PBE0-D3(BJ)/SMD//B3LYP-D4 with 12 explicit outer waters gives the reaction [SnCl(H₂O)₃]⁺(aq) ⇌ [SnCl(OH)(H₂O)₂](aq) + H⁺(aq) (remark: the same calculation in ωB97M-V/SMD missed its lab check; the method's mean absolute error on like measurements is 2.2 log units) a pK_a at 25 °C of 2.7. GGA-PBEsol gives Ca/Si co-substituted AlN in the layered hexagonal phase, kept flat, with cation-site fractions of 8.33% and 8.33%, respectively (lattice-matched in plane to wurtzite (0001), biaxially strained by -3%, one SQS supercell (Al₄₀Ca₄Si₄N₄₈)) (remark: not checked against measurements) a relative energy (wurtzite film = 0) of 606.7 meV per formula unit. HSE06 on r2SCAN geometries predicts that an extra Ca atom in organosilicate glass (SiCOH) with CH2 as a quarter of its bridges (Fermi level at mid-gap) (remark: not checked against measurements; the glass is a bond-switching model) has an energetically favoured charge state of 2 e. r²SCAN gives fluorine interstitial (F_i) in amorphous InGaZnO₄ (fluoride site at q = -1, F–In bond lengths 2.08 and 2.15 Å, Fermi level at the CBM, referenced to ½F₂) (remark: a learned potential made the glass; not checked against measurements; one site in one model) a ΔEf (charge -1) of -2.89 eV. HSE gives P42/nmc-phase ZrO₂ with 12.5% La and 6.25% Ge cation substitution, compensated by vacancies on 3.12% of the O sites (stress-free, Zr₂₆La₄Ge₂O₆₂ SQS supercell, one configuration) (remark: not checked against measurements; the tetragonal cell is distorted, and is tetragonal only on average) a calculated energy band gap (counting any defect levels) of 5.39 eV. RPBE//rev-vdW-DF2 predicts that SiCl₂N(C(CH₃)(NCH₃))(CH₃)* + Cl* formation from SiCl₃N(C(CH₃)(NCH₃))(CH₃)* on (100)-oriented, Co/Si-terminated CoSi (remark: a lower, chelated state may have been missed; DFT didn't follow the whole path; the reactant is unbound in this method, so this means little) has an activation energy from the adsorbed reactant of 0.38 eV. HSE06 on r2SCAN+rVV10 geometries predicts that a free-standing (011) slab of polar orthorhombic (Pca21) ZrO₂ with 8 cation layers (spontaneous polarization along c, positive termination takes up 2 OH⁻ and negative termination 2 H⁺, both per 38 Å²) (remark: not checked against measurements) has a parent-crystal ΔE vs. bulk monoclinic (P21/c) of 62.7 meV per cation. GGA-PBEsol predicts that Si-doped, O-deficient polar orthorhombic Pca2_1 HfO₂ with Si on 3.12% of cation sites and uncompensated vacancies on 3.12% of O sites (zero stress, single Hf₃₁SiO₆₂ SQS, single domain, axis 1 ∥ long axis, axis 3 ∥ P (fluorite reference)) (remark: not checked against measurements) has an e33 of -1.55 C m⁻², an e31 of -1.36 C m⁻², an e32 of -1.22 C m⁻², an e15 of -0.19 C m⁻² and an e24 of 0.77 C m⁻². GGA-PBEsol gives tetragonal (P42/nmc) ZrO2 with La on 6.25% of the cation sites and compensating vacancies on 1.56% of the O sites (clamped to the polar phase's (111) plane at +2% biaxial strain, in its own lowest orientation, one quasi-random Zr30La2O63 cell) (remark: not checked against measurements; the tetragonal cell is distorted, and is tetragonal only on average) a short lattice constant of the pseudocubic cell of 5.131 Å, a length of the middle pseudocubic axis of 5.155 Å and a largest pseudocubic lattice parameter of 5.241 Å. PBEsol on r2SCAN geometries predicts that the recoil ejection of H from the surface of Si(100)-(2×1), with one H on each dimer atom, then modified (added HCl: 2.5 per nm²) (kick along the outward normal to the H atom, which has 1 H-Si bond to the surface and lies 0.32 Å below the highest atom, 1.18 nm² cell at 0 K) (remark: the same calculation in r2SCAN missed its lab check on differences between elements' cohesive energies) has an energy to remove a neutral H atom to infinity without relaxation of 3.70 eV. B2GP-PLYP-D3(BJ)//ωB97X-D3(BJ) gives the gas-phase dissociative ionization e⁻ + n-C6H14 → CH3CH2CH2CH2CH2⁺ (rearranged) + CH3 + 2 e⁻ (parent molecule: hexane) (remark: this method's mean absolute error is over its lab check's limit) a thermodynamic energy threshold E_thr at 0 K of 10.59 eV. r2SCAN ΔSCF predicts that a Ga atom (neighbours O at 1.83, 1.86 and 1.88 Å; H at 1.57 Å; nearest metal In at 3.05 Å; 1.57 Å from the defect) at an O vacancy holding one H (charge -1; as H on metal; the missing O was bonded to 1 In, 1 Ga and 1 Zn; nearest metals In at 1.7 Å, In at 2.0 Å, In at 2.3 Å, Zn at 2.3 Å and Zn at 3.7 Å) in amorphous indium gallium zinc oxide with an atomic ratio of In:Ga:Zn = 5:1:6 (remark: not checked against measurements; a learned potential made the glass; the structure isn't a minimum in HSE06; metals trap two of the electrons, and in HSE06 such forms are almost never as stable as charge +1; without the cell's charged background, about 0.2 eV higher per unit of positive charge) has an EB(Ga 2p) − ⟨EB(Ga 2p, defect-free film)⟩ of 0.00 eV.